Computed values

YNi4Al (space group P-6m2), +1% biaxial strain in the (10-10) plane
functional: SevenNet-0 (machine-learned potential)
volume: 14.4 Å3/atom

AlPTe4 (space group I222)
functional: PBE+D3(BJ)
volume: 30.4 Å3/atom